Calculated properties

MnO2 (manganese(IV) oxide) (space group P42nm, no. 102), +3% biaxial strain in the (001) plane by r2SCAN (remark: doubtful) -> E_strain 20.34 meV/atom
zinc-blende indium monophosphide, -1% biaxial strain in the (001) plane by PBEsol -> E_strain 1.665 meV/atom, mean in-plane stress (negative in compression) -0.928 GPa
Ru3CoSi4 (space group Pm, no. 6), -0.75% uniaxial strain along [100] by CHGNet 0.3.0 (machine-learned potential) -> E_strain 0.207 meV/atom, uniaxial normal stress (compression negative) -0.654 GPa
AgScRb2Cl6 (space group P4/mmm, no. 123), +3% uniaxial strain along [110], other dimensions held by SevenNet-l3i5 (machine-learned potential) -> E_strain 2.205 meV/atom, uniaxial normal stress (compression negative) 0.749 GPa
BiSbSe3, nanosheet, +2% uniaxial strain along a shortest lattice vector, other dimensions held by PET-OMAD-S (machine-learned potential) -> E_strain 1.828 meV/atom, in-plane uniaxial stress (+ tensile, − compressive) 1.008 N/m
fluorite-type PtSn2 (space group Fm-3m), -2.4% biaxial strain in the (001) plane, other dimensions held by PET-OMat-S (machine-learned potential) -> E_strain 17.34 meV/atom, mean in-plane stress (negative in compression) -5.264 GPa
Na3Cr3GeO8 (space group P2/m), -1% uniaxial strain along [010] by PET-OMat-S (machine-learned potential) -> E_strain 0.937 meV/atom, uniaxial normal stress (compression negative) -2.627 GPa
ZnMg6S7 (space group R-3m, no. 166), -2.25% biaxial strain in the (0001) plane, other dimensions held by PBE -> E_strain 11.03 meV/atom, mean in-plane stress (negative in compression) -4.660 GPa
CdGa2O4 (cadmium gallium oxide) (space group R3m, no. 160), +3% shear strain between [1-100] and [0001] by GFN1-xTB (tight binding) -> E_strain 0.301 meV/atom, shear stress 0.200 GPa
Sn2Zn3Pt3 (space group Pmm2, no. 25), -2.4% uniaxial strain along [100] by PET-OMat-S (machine-learned potential) -> E_strain 1.783 meV/atom, uniaxial normal stress (compression negative) -1.203 GPa
TaO2F (tantalum dioxide fluoride) (space group P42/mmc, no. 131), +3% biaxial strain in the (001) plane by LDA -> E_strain 38.78 meV/atom, mean in-plane stress (negative in compression) 13.50 GPa
SiO2 (silicon(IV) oxide) (space group Ima2, no. 46), +1% biaxial strain in the (001) plane by WC -> E_strain 1.292 meV/atom, mean in-plane stress (negative in compression) 1.193 GPa